Calculated properties

- amorphous Si3N4 film surface with NH2 and NH site densities of 4.3 and 4.3 nm⁻², respectively, reaction [C4H6O2]H* + RuO4 → [C4H6O2]ORuO2(OH)* at a full inhibitor layer of butanoic acid (bound by nPrCOOH + NH2* → C4H7O2* + NH3; 4.3 per nm²), less one molecule per cell,, supercell area 1.16 nm², p_gas = 10 Pa: transition-state theory on rev-vdW-DF2//r2SCAN+rVV10 (remark: not checked against measurements; its edge-sharing tetrahedra may be unusually reactive; one patch of a glass that a learned potential made; the slab has a lower form; with estimated vibrations) Arrhenius activation energy of the reaction from the adsorbed state at 250 °C 0.95 eV, log k (base 10, k in s⁻¹) for the surface reaction from the adsorbed state at 250 °C 3.2, log10 of the rate constant of the reverse reaction in s⁻¹ at 250 °C -0.3, log10 of the fraction of impinging molecules that react at 250 °C -9.7
- amorphous SiO2 with 4.1 OH per nm², reaction O-H* + HBpin → O-B(pin)* + H2 (HBpin = pinacolborane), 1.45 nm² cell, gas at 10 Pa: transition-state theory on HSE06-D3(BJ)//r2SCAN+rVV10 (remark: r2SCAN+rVV10 missed its lab check on sticking probabilities; one patch of a glass that a learned potential made; the slab has a lower form) Arrhenius activation energy of the reaction from the adsorbed state at 250 °C 1.23 eV, log k (base 10, k in s⁻¹) for the surface reaction from the adsorbed state at 250 °C -0.6, log10 of the rate constant of the reverse reaction in s⁻¹ at 250 °C -2.4, log10 of the fraction of impinging molecules that react at 250 °C -8.6
- bare W(110) surface, reaction Ru(EtCp)2 → C14H17Ru* + H* (by C-H scission; Ru(EtCp)2 = bis(ethylcyclopentadienyl)ruthenium) at a full inhibitor layer of acetic acid (bound by AcOH → C2H3O2* + ½ H2; 7.4 per nm²), supercell area 1.48 nm², p_gas = 10 Pa: transition-state theory on r2SCAN+rVV10 (remark: not checked against measurements; from a constrained structure, not a true saddle; the inhibitors move aside, over an unknown barrier; with estimated vibrations) Arrhenius activation energy of the reaction from the adsorbed state at 250 °C 3.37 eV, log10 of the pre-exponential factor for the reaction from the adsorbed state in s⁻¹ at 250 °C 12.6, log k (base 10, k in s⁻¹) for the surface reaction from the adsorbed state at 250 °C -19.8, log10 of the fraction of impinging molecules that react at 250 °C -33.3
- bare TiN(100), reaction Ru(tmm)(CO)3 → Ru(tmm)(CO)2* + CO* (Ru(tmm)(CO)3 = tricarbonyl(trimethylenemethane)ruthenium) at a full inhibitor layer of butanal (bound by butanal → C4H7O* + ½ H2; 5.6 per nm²), 1.78 nm² cell, gas at 10 Pa: transition-state theory on rev-vdW-DF2//r2SCAN+rVV10 (remark: not checked against measurements; a higher saddle may lie on the way; from a constrained structure, not a true saddle; its electronic state is in doubt; the inhibitors move aside, over an unknown barrier; with estimated vibrations) Arrhenius activation energy of the reaction from the adsorbed state at 250 °C 2.58 eV, log k (base 10, k in s⁻¹) for the surface reaction from the adsorbed state at 250 °C -13.6, log₁₀ of the forward reaction rate per surface site (s⁻¹) at 250 °C, back reaction ignored -24.3
- amorphous HfO2 with 6.7 OH per nm², reaction O-H* + AlMe3 → O-AlMe2* + CH4 (AlMe3 = trimethylaluminium), 1.19 nm² cell, gas at 10 Pa: transition-state theory on r2SCAN+rVV10 (remark: this method missed its lab check on sticking probabilities; one patch of a glass that a learned potential made) Arrhenius activation energy of the reaction from the adsorbed state at 250 °C 0.23 eV, log10 of the pre-exponential factor for the reaction from the adsorbed state in s⁻¹ at 250 °C 13.1, log k (base 10, k in s⁻¹) for the surface reaction from the adsorbed state at 250 °C 10.9, log10 of the rate constant of the reverse reaction in s⁻¹ at 250 °C -7.4, log10 of the fraction of impinging molecules that react at 250 °C 0.0
- a-Al2O3 (7.2 OH/nm²), reaction [C6H6N]* + W(CO)6 → [C6H6N]W(CO)5* + CO at a full inhibitor layer of aniline (bound by aniline + OH* → C6H6N* + H2O; 4.5 per nm²), supercell area 1.11 nm², p_gas = 10 Pa: transition-state theory on optB88-vdW//r2SCAN+rVV10 (remark: not checked against measurements; a structure isn't fully relaxed; from a constrained structure, not a true saddle; one patch of a glass that a learned potential made; the slab has a lower form; with estimated vibrations) Arrhenius activation energy of the reaction from the adsorbed state at 250 °C 4.94 eV, log k (base 10, k in s⁻¹) for the surface reaction from the adsorbed state at 250 °C -35.5, log10 of the fraction of impinging molecules that react at 250 °C -48.5
- bare Ru(0001) surface, reaction Hf(NMe2)4 → C8H23HfN4* + H* (by C-H scission; Hf(NMe2)4 = tetrakis(dimethylamido)hafnium) at a full inhibitor layer of butanethiol (bound by BuSH → C4H9S* + ½ H2; 5.7 per nm²), less one molecule per cell,, supercell area 1.57 nm², p_gas = 10 Pa: transition-state theory on r2SCAN+rVV10 (remark: not checked against measurements; an unconfirmed saddle; with estimated vibrations) Arrhenius activation energy of the reaction from the adsorbed state at 250 °C 2.01 eV, log10 of the pre-exponential factor for the reaction from the adsorbed state in s⁻¹ at 250 °C 8.6, log k (base 10, k in s⁻¹) for the surface reaction from the adsorbed state at 250 °C -10.7, log10 of the fraction of impinging molecules that react at 250 °C -24.5
- bare Co(0001) surface, reaction Ru(EtCp)2 → C14H17Ru* + H* (by C-H scission; Ru(EtCp)2 = bis(ethylcyclopentadienyl)ruthenium) at a full inhibitor layer of ethanol (bound by EtOH → C2H5O* + ½ H2; 5.4 per nm²), supercell area 1.47 nm², p_gas = 10 Pa: transition-state theory on r2SCAN+rVV10 (remark: not checked against measurements; an unconfirmed saddle; the inhibitors move aside, over an unknown barrier; with estimated vibrations) Arrhenius activation energy of the reaction from the adsorbed state at 250 °C 2.35 eV, log10 of the pre-exponential factor for the reaction from the adsorbed state in s⁻¹ at 250 °C 13.1, log k (base 10, k in s⁻¹) for the surface reaction from the adsorbed state at 250 °C -9.5, log10 of the fraction of impinging molecules that react at 250 °C -22.7
- bare Cu(111) surface, reaction [C2H4S]H* + RuO4 → [C2H4S]ORuO2(OH)* at a full inhibitor layer of ethanethiol (bound by EtSH → C2H5S* + ½ H2; 6.1 per nm²), supercell area 1.48 nm², p_gas = 10 Pa: transition-state theory on r2SCAN+rVV10 (remark: not checked against measurements; each molecule is taken to wait as the bound ion; the adsorbed precursor is ionized, so this holds only at about one per cell; with estimated vibrations) Arrhenius activation energy of the reaction from the adsorbed state at 250 °C 1.03 eV, log10 of the pre-exponential factor for the reaction from the adsorbed state in s⁻¹ at 250 °C 11.6, log k (base 10, k in s⁻¹) for the surface reaction from the adsorbed state at 250 °C 1.6
- 0.50 ML O/Mo(110) in the (2×1) phase (3-fold hollow sites), reaction BuSH → SBu* + H* (by S-H scission, on the surface's metal atoms; BuSH = butanethiol), supercell area 1.12 nm², p_gas = 10 Pa: transition-state theory on optB88-vdW//r2SCAN+rVV10 (remark: r2SCAN+rVV10 missed its lab check on sticking probabilities; with estimated vibrations) Arrhenius activation energy of the reaction from the adsorbed state at 250 °C 0.34 eV, log k (base 10, k in s⁻¹) for the surface reaction from the adsorbed state at 250 °C 9.4, log10 of the rate constant of the reverse reaction in s⁻¹ at 250 °C 1.6, log10 of the fraction of impinging molecules that react at 250 °C 0.0
- amorphous Si2N2O with surface coverages of 1.7 nm⁻² for NH2, 3.4 nm⁻² for OH and 3.4 nm⁻² for NH, reaction O-H* + BCl3 → O-BCl2* + HCl, supercell area 1.18 nm², p_gas = 10 Pa: transition-state theory on r2SCAN+rVV10 (remark: this method missed its lab check on sticking probabilities; a lower path may exist; a proton moves first, over the path's highest saddle; includes a surface proton's move; its edge-sharing tetrahedra may be unusually reactive; one patch of a glass that a learned potential made; the slab has a lower form) Arrhenius activation energy of the reaction from the adsorbed state at 250 °C 0.23 eV, log10 of the pre-exponential factor for the reaction from the adsorbed state in s⁻¹ at 250 °C 13.3, log k (base 10, k in s⁻¹) for the surface reaction from the adsorbed state at 250 °C 11.0
- hydroxylated ZrO2(-111) in the monoclinic phase, with 4.5 bridging OH/nm², reaction C4H9O2* + H2 → C4H10O2 + H* at a full inhibitor layer of butanal (bound by butanal + H* → C4H9O*; 3.0 per nm²), supercell area 1.33 nm², p_gas = 10 Pa: transition-state theory on HSE06-D3(BJ)//r2SCAN+rVV10 (remark: r2SCAN+rVV10 missed its lab check on layers' densities and losses; the reference surface relaxed to a lower form) Arrhenius activation energy of the reaction from the adsorbed state at 250 °C 1.25 eV, log k (base 10, k in s⁻¹) for the surface reaction from the adsorbed state at 250 °C -1.2, log10 of the rate constant of the reverse reaction in s⁻¹ at 250 °C 11.2, Ea for desorption of the gaseous product (Arrhenius, 250 °C) 1.53 eV, lg(k_des/s⁻¹) for gaseous product desorption, T = 250 °C 3.6, log10 of the fraction of impinging molecules that react at 250 °C -21.9